First-principles data

wurtzite ZnO, copper replacing zinc (Cu$_{\mathrm{Zn}}$), charge +1, spin 1, about C1 symmetry, nucleus: O with 1 Cu at 1.88 Å and 3 Zn at 2.00 to 2.05 Å, 1.88 Å from the atom with the most spin by HSE06 hybrid DFT → net p spin on the atom (in its PAW sphere) 0.181 electrons
alpha-quartz SiO$_{2}$, carbon replacing silicon (C$_{\mathrm{Si}}$), charge -1, spin 1/2, about C1 symmetry, nucleus: O with 2 Si at 1.60 to 1.61 Å, 3.78 Å from the atom with the most spin by HSE06 hybrid DFT (remark: this charge is never the stable one) → net p spin on the atom (in its PAW sphere) 0.002 electrons
monoclinic HfO$_{2}$, arsenic replacing hafnium (As$_{\mathrm{Hf}}$), charge -2, spin 1/2, about C1 symmetry, nucleus: O with 1 As at 1.86 Å and 2 Hf at 2.02 to 2.16 Å, 1.86 Å from the atom with the most spin by HSE06 hybrid DFT (remark: this charge is never the stable one) → net p spin on the atom (in its PAW sphere) 0.034 electrons
sapphire (Al$_{2}$O$_{3}$), tin replacing aluminum (Sn$_{\mathrm{Al}}$), charge 0, spin 1/2, about C3 symmetry, nucleus: O with 4 Al at 1.86 to 2.01 Å, 3.2 Å from the atom with the most spin, mean of 3 alike by HSE06 hybrid DFT (remark: this charge is never the stable one) → net p spin on the atom (in its PAW sphere) 0.003 electrons
wurtzite GaN, nitrogen self-interstitial adjacent to boron replacing gallium (N$_{\mathrm{i}}$–B$_{\mathrm{Ga}}$), charge +1, spin 1, about Cs symmetry, nucleus: N with 4 Ga at 1.89 to 1.94 Å, 2.77 Å from the atom with the most spin by HSE06 hybrid DFT → net p spin on the atom (in its PAW sphere) 0.030 electrons
beta-Si3N4 (P63/m), Hf on Si's site, charge -1, spin 1/2, about Cs symmetry, nucleus: N with 2 Si at 1.65 to 1.68 Å and 1 Hf at 2.00 Å, 2.0 Å from the atom with the most spin, mean of 2 alike by HSE06 hybrid DFT → net p spin on the atom (in its PAW sphere) 0.005 electrons
monoclinic ZrO$_{2}$ (P2$_{1}$/c, no. 14), copper replacing zirconium (Cu$_{\mathrm{Zr}}$), charge +2, spin 3/2, about C1 symmetry, nucleus: O with 2 Zr at 2.08 to 2.11 Å and 1 O at 2.28 Å, 2.73 Å from the atom with the most spin by HSE06 hybrid DFT (remark: a lower, rearranged state exists; the ground state is unsure) → net p spin on the atom (in its PAW sphere) 0.605 electrons
Ga1 In1 O4 Zn1 (P2/m, no. 10), zinc-on-gallium antisite adjacent to nitrogen replacing oxygen (Zn$_{\mathrm{Ga}}$–N$_{\mathrm{O}}$), Ga and Zn ordered in rows, charge +1, spin 1/2, on the O site with 2 Ga and 2 Zn at a mean 1.99 Å, about Cs symmetry, nucleus: N with 1 O at 1.35 Å, 1 Ga at 1.88 Å and 2 Zn at 2.18 to 2.20 Å, part of the defect and with the most spin by HSE06 hybrid DFT (remark: this charge is never the stable one) → net p spin on the atom (in its PAW sphere) 0.363 electrons
N2 O1 Si2 (Cmc2$_{1}$, no. 36), silicon-site vacancy adjacent to fluorine replacing oxygen (V$_{\mathrm{Si}}$–F$_{\mathrm{O}}$), charge -1, spin 1, about C1 symmetry, nucleus: N with 2 Si at 1.68 to 1.69 Å, with the most spin by HSE06 hybrid DFT → net p spin on the atom (in its PAW sphere) 0.513 electrons
rutile TiO2 (P42/mnm), Cu on Ti's site, charge -2, spin 1/2, about C2h symmetry, nucleus: O with 2 Ti at 1.85 to 1.94 Å and 1 Cu at 1.97 Å, 1.97 Å from the atom with the most spin, mean of 2 alike by HSE06 hybrid DFT → net p spin on the atom (in its PAW sphere) 0.052 electrons
beta-Ga2O3 (C2/m), Ge on Ga's site next to a vacancy of Ga, charge -1, spin 1/2, on the Ga site with 4 O at a mean 1.84 Å and the Ga site with 4 O at a mean 1.84 Å, about Cs symmetry, nucleus: O with 3 Ga at 2.01 to 2.07 Å, with the most spin by HSE06 hybrid DFT (remark: this charge is never the stable one) → net p spin on the atom (in its PAW sphere) 0.693 electrons
rutile SnO$_{2}$, aluminum replacing tin (Al$_{\mathrm{Sn}}$), charge 0, spin 1/2, about C2v symmetry, nucleus: O with 1 Al at 2.12 Å and 2 Sn at 2.21 Å, with the most spin by HSE06 hybrid DFT → net p spin on the atom (in its PAW sphere) 0.700 electrons